Within r²SCAN+rVV10, PbS (110) deposited on cubic CsPbBr₃ (110), fit 2 is found to have an ideal work of separation (W_sep) of 0.406 J/m^2, a shortest distance across the interface of 2.86 angstrom and an interface dipole Δ of -0.867 eV.